Calculated properties

HSE06-D3(BJ)//r²SCAN+rVV10 with a CCSD(T) cluster correction predicts that the reaction N-SiH2(NHtBu)* + H → N-SiH2* + tBuNH2 (ligand's removal by a hydrogen atom; following N-H* + SiH2(NHtBu)2 → N-SiH2(NHtBu)* + tBuNH2; the grafted Si is bonded to one NH of the surface) on β-Si3N4(0001) with 6.0 NH2 and 6.0 NH per nm² (1.50 nm² cell) (remark: not checked against measurements; no other adsorption site was searched) has a binding energy of the reactant to the surface (negative if bound) of 0.03 eV. DFT-HSE06 predicts that $\mathrm{Sr_{Hf}}$-$\mathrm{Li_{i}}$ in m-HfO$_{2}$ (net spin 0 μB at charge +1 and 1 μB at charge 0) (remark: one charge is never the lowest (negative U); the carrier changes its orbital on the way; one vibration describes it poorly; from an extrapolated curve; such barriers missed their lab check, and real ones can be far lower) has a classical barrier for electron capture at charge state +1 (configuration-coordinate diagram) of 0.00 eV and a ΔE$_{b}$ for e⁻ capture (Marcus), initial charge state +1 of 0.07 eV. HSE06 on r²SCAN geometries predicts that Zn-site-doped ZnO (P63mc, [As]/([As]+[Zn]) = 6.25%, N_As = 2.6×10²¹ cm⁻³) (periodic array of neutral dopants, at the undoped r2SCAN lattice, site symmetry m, no spin-orbit coupling) (remark: not checked against measurements; the Fermi level is uncertain) has a height of the Fermi level above the conduction band bottom of 1.311 eV. DFT-HSE06 predicts that Zn_Hf point defect close to the interface of amorphous HfO$_{2}$ on amorphous In$_{3}$GaZn$_{2}$O$_{8}$ (2.5 Å into the amorphous HfO2 from interface 2, at a site bonded to 7 O) (remark: one site in one model; a metastable level; includes a wider rearrangement of the stack; involves a charge at which the stack's own anions bond to each other; this method missed its lab check; includes rebonding) has a configuration-coordinate difference ΔQ between the 0 and -1 charge states of 12.7 amu^½ Å.